With r²SCAN+rVV10, we obtain for a neutral Zr vacancy in ZrO2 (space group P42/nmc) (24-atom cell, O-rich) a defect formation energy of 5.74 eV.
With PBE, we obtain for a neutral Ge-on-Se antisite defect (GeSe) in rhombohedral germanium(II) selenide (32-atom supercell, Ge-rich conditions) (remark: doubtful: it includes the strain energy of another functional's geometry) a defect formation energy of 1.35 eV.